DFT results

Q: What does PET-OMat-S (machine-learned potential) give for CaLa2Zn (space group P4/mmm) (+1.6% (100) biaxial strain)?
A: The lowest optical phonon frequency at Γ (imaginary shown as negative) is 70.38 cm^-1.

Task: estimate the GGA-PBEsol result for KLiSe (space group P4/nmm) (at 1.5 GPa).
Answer: lowest optical phonon frequency at Γ (imaginary shown as negative) 94.68 cm^-1, orientation-averaged phonon thermal conductivity at room temperature 4.875 W m-1 K-1, lattice thermal conductivity κ⊥ (normal to c) at room temperature 5.814 W m-1 K-1 and Tr(κL)/3 at room temperature with zero isotopic mass variance 5.221 W m-1 K-1

Task: estimate the optB88-vdW result for ordered Sn0.5Ge0.5 (space group P-3m1) (4 GPa).
Answer: lowest optical phonon frequency at Γ (imaginary shown as negative) 27.99 cm^-1

Task: estimate the r²SCAN result for Mg3ZnSeTe3 (space group Cm) (-0.75% biaxial strain in the (100) plane).
Answer: lowest optical phonon frequency at Γ (imaginary shown as negative) 42.16 cm^-1

Task: estimate the r²SCAN result for GeSiCSn (space group P3m1).
Answer: lowest optical phonon frequency at Γ (imaginary shown as negative) 83.67 cm^-1

Q: What does PET-MAD-S 1.6 (machine-learned potential) give for Ba4ZnIn (space group P4/mmm)?
A: The lowest optical phonon frequency at Γ (imaginary shown as negative) is 22.18 cm^-1.

Task: estimate the HSE result for CsZn4P2As (space group P4/mmm).
Answer: lowest optical phonon frequency at Γ (imaginary shown as negative) 42.58 cm^-1

Task: estimate the PET-OMat-S (machine-learned potential) result for MoP (space group P63/mmc).
Answer: lowest optical phonon frequency at Γ (imaginary shown as negative) 117.0 cm^-1

Task: estimate the r2SCAN+D3(BJ)-ATM result for RbHgInBr6 (space group P312).
Answer: lowest optical phonon frequency at Γ (imaginary shown as negative) 25.95 cm^-1, average high-frequency dielectric constant 3.312 and zero-frequency electronic refractive index (directional average) 1.820

Q: What does GGA-PBEsol give for MgSn2O5 (space group Cmcm)?
A: The lowest optical phonon frequency at Γ (imaginary shown as negative) is 86.75 cm^-1, the orientation-averaged phonon thermal conductivity at room temperature is 9.211 W m-1 K-1 and the Tr(κL)/3 at room temperature with zero isotopic mass variance is 9.302 W m-1 K-1.

Q: What does GGA-PBEsol give for Sr2ZnO3 (space group Immm)?
A: The lowest optical phonon frequency at Γ (imaginary shown as negative) is -93.48 cm^-1.

Q: What does GGA-PBEsol give for Sc3In2GaN6 (space group P-3m1)?
A: The lowest optical phonon frequency at Γ (imaginary shown as negative) is 69.90 cm^-1, the average high-frequency dielectric constant is 9.111, the orientation-averaged phonon thermal conductivity at room temperature is 6.551 W m-1 K-1, the lattice thermal conductivity κ⊥ (normal to c) at room temperature is 7.539 W m-1 K-1, the c-axis component of the lattice thermal conductivity tensor at room temperature is 4.574 W m-1 K-1 and the Tr(κL)/3 at room temperature with zero isotopic mass variance is 6.563 W m-1 K-1.

Task: estimate the r²SCAN result for CdSiPBi (space group I212121) (-1.2% uniaxial strain along [010]).
Answer: lowest optical phonon frequency at Γ (imaginary shown as negative) 35.96 cm^-1

Task: estimate the PET-MAD-S 1.6 (machine-learned potential) result for ordered ZnS0.2Se0.6Te0.2 (space group R3m).
Answer: lowest optical phonon frequency at Γ (imaginary shown as negative) 36.97 cm^-1, orientation-averaged phonon thermal conductivity at room temperature 11.80 W m-1 K-1, lattice thermal conductivity κ⊥ (normal to c) at room temperature 13.07 W m-1 K-1, c-axis component of the lattice thermal conductivity tensor at room temperature 9.265 W m-1 K-1 and Tr(κL)/3 at room temperature with zero isotopic mass variance 12.32 W m-1 K-1

Task: estimate the PET-MAD-S 1.6+D3(BJ) (machine-learned potential) result for CdHg5S4Te2 (space group P3m1) (uniaxially strained by +3% along [11-20]).
Answer: lowest optical phonon frequency at Γ (imaginary shown as negative) 11.31 cm^-1

Task: estimate the GGA-PBEsol result for Ag2PbGeS2Se2 (space group C2).
Answer: lowest optical phonon frequency at Γ (imaginary shown as negative) 30.01 cm^-1